First-principles data

gas-phase reaction Ga(OEt) → Ga(OH) + C2H4 by PBE0-D3(BJ) (remark: not checked against measurements) -> activation enthalpy at 298 K (one step) 262.3 kJ/mol, activation entropy at 298 K and 1 bar (one step) 2 J/(mol K)
the gas-phase reaction HCl + Si(OCH3)(OSiH3)3 → Si(OH)(OSiH3)3 + CH3Cl, second reactant: a molecular model of a methoxy group; surface modeled: silica by ωB97M-V//ωB97X-D3(BJ) (remark: not checked against measurements) -> activation enthalpy at 298 K (from separated reactants, singlet path) 226.5 kJ/mol
gas-phase reaction Ti(NEtMe)(OMe)3 → Ti(NHMe)(OMe)3 + C2H4 by CCSD(T)//PBE0-D3(BJ) (remark: not checked against measurements) -> activation enthalpy at 298 K (one step) 275.1 kJ/mol
gas-phase reaction SiMe3(NMe2) → SiHMe3 + MeN=CH2 by r2SCAN-D4//PBE0-D3(BJ) (remark: not checked against measurements) -> activation enthalpy at 298 K (one step) 321.3 kJ/mol
protonolysis reaction SiCl(CH3)3(g) + CH3OH(g) → SiCl(CH3)2(OCH3)(g) + CH4(g) by PW6B95-D3(BJ)//ωB97X-D3(BJ) (remark: the same calculation in ωB97M-V missed its lab check on activation energies) -> activation enthalpy at 298 K (from separated reactants, singlet path) 156.1 kJ/mol
gas-phase reaction RhI3 + NH3 → RhI2(NH2) + HI by PBE0-D3(BJ) (remark: not checked against measurements; the saddle lies below the separated products; the barrier from the reactants' complex may be much higher) -> activation enthalpy at 298 K (one step, from separated reactants) 59.7 kJ/mol, activation entropy at 298 K and 1 bar (one step, from separated reactants) -137 J/(mol K)
addition MoOCl3(g) + SiH4(g) → Mo(SiH3)(OH)Cl3(g) by ωB97M-V//ωB97X-D3(BJ) (remark: not checked against measurements) -> activation enthalpy at 298 K (from separated reactants, doublet path) 148.9 kJ/mol
gas-phase reaction GaMe2(OEt) → GaHMe2 + MeCHO by r2SCAN-D4//PBE0-D3(BJ) (remark: not checked against measurements; the saddle lies below the separated products) -> activation enthalpy at 298 K (one step) 114.1 kJ/mol
gas-phase reaction Ir(thd)(chd) + H2 → IrH(chd) + Hthd, chd: 1,3-cyclohexadiene, thd: 2,2,6,6-tetramethyl-3,5-heptanedionato by PBE0-D3(BJ) (remark: not checked against measurements; the saddle lies below the separated products; oxidative addition wasn't searched) -> activation enthalpy at 298 K (one step, from separated reactants) 91.8 kJ/mol, activation entropy at 298 K and 1 bar (one step, from separated reactants) -100 J/(mol K)
gas-phase reaction InCp3 + H2O → InCp2(OH) + CpH by CCSD(T)//PBE0-D3(BJ) (remark: not checked against measurements; the saddle lies below the separated products; the barrier from the reactants' complex may be much higher) -> activation enthalpy at 298 K (one step, from separated reactants) 21.2 kJ/mol
the gas-phase reaction InH2(CF3) → InH + CHF3 by PBE0-D3(BJ) (remark: not checked against measurements) -> activation enthalpy at 298 K (one step) 208.8 kJ/mol, activation entropy at 298 K and 1 bar (one step) 5 J/(mol K)
gas-phase reaction Hf(OEt)4 + HF → HfF(OEt)3 + EtOH by ωB97M-V//PBE0-D3(BJ) (remark: not checked against measurements; the reactants first form a complex; the barrier from the reactants' complex may be much higher) -> activation enthalpy at 298 K (one step, from separated reactants) -44.9 kJ/mol, Gibbs energy of activation at 298 K and 1 bar (one step, from separated reactants) 5 kJ/mol, Gibbs energy of activation at 500 K and 1 bar (one step, from separated reactants) 39 kJ/mol, Gibbs energy of activation at 700 K and 1 bar (one step, from separated reactants) 74 kJ/mol
gas-phase reaction Sc(Me-amd)Cp2 → Sc(CH3NC(CH2)NCH3)Cp + CpH, Me-amd: N,N'-dimethylacetamidinate by CCSD(T)//PBE0-D3(BJ) (remark: the same calculation in ωB97M-V missed its lab check on main-group barriers; the saddle lies below the separated products) -> activation enthalpy at 298 K (one step) 230.5 kJ/mol
gas-phase reaction Ru(cyclo[CHCHCHCHN])(EtCp) + Si(OH)(NH2)3 → Ru(cyclo[CHCHCHCHN])(OSi(NH2)3) + EtCpH, second reactant: a molecular model of a silanol on nitride; surface modeled: silicon nitride; EtCpH: 1-ethylcyclopentadiene by PW6B95-D3(BJ)//ωB97X-D3(BJ) (remark: not checked against measurements; the saddle lies below the separated products; another of the model's groups binds in the highest saddle, which may lie too low; part of the path wasn't followed, so the barrier may be higher) -> activation enthalpy at 298 K (from separated reactants, singlet path) 170.3 kJ/mol
gas-phase reaction AlH2(OtBu) → AlH2(OH) + Me2C=CH2 by ωB97M-V//PBE0-D3(BJ) (remark: not checked against measurements) -> activation enthalpy at 298 K (one step) 248.5 kJ/mol, Gibbs energy of activation at 298 K and 1 bar (one step) 245 kJ/mol, Gibbs energy of activation at 500 K and 1 bar (one step) 243 kJ/mol, Gibbs energy of activation at 700 K and 1 bar (one step) 240 kJ/mol
SiCl4 + SiCl2 → Si2Cl6 (insertion, gas phase) by PW6B95-D3(BJ)//ωB97X-D3(BJ) (remark: the same calculation in ωB97M-V missed its lab check on activation energies) -> activation enthalpy at 298 K (from separated reactants, singlet path) 42.8 kJ/mol